First-principles data

DFT-r2SCAN run on IrCuAu (P4/nmm, #129) finished: ⟨ε_2^inter⟩ (800–2500 nm) = 63
DFT-r2SCAN run on TaNiPd2 (I4/mmm, #139) finished: ⟨ε_2^inter⟩ (800–2500 nm) = 17
DFT-r2SCAN run on Y3Ag2Ge4 (C2/m, #12) finished: ⟨ε_2^inter⟩ (800–2500 nm) = 26
DFT-r2SCAN run on Ta4ZnGa (P4/mcc, #124) finished: ⟨ε_2^inter⟩ (800–2500 nm) = 29
DFT-r2SCAN run on ScHf2Cu4Ge4 (Immm, #71) finished: ⟨ε_2^inter⟩ (800–2500 nm) = 24
r²SCAN+rVV10 run on Bi3OTe3 (P63/m) finished: ⟨ε_2^inter⟩ (800–2500 nm) = 4.2
DFT-r2SCAN run on BaMg2Si2 (P21/m, #11) finished: ⟨ε_2^inter⟩ (800–2500 nm) = 9.2
DFT-r2SCAN run on NbCoPd (Cmcm, #63) finished: ⟨ε_2^inter⟩ (800–2500 nm) = 32